DFT results

rev-vdW-DF2 gives BaCu [P63/mmc] a magnetization M of 0.00 μ_B/atom.
r2SCAN predicts that Ag23PbHgO4(PO4)7(11-1) [P1] (remark: may be polar) has an E_surf of 0.49 J/m^2.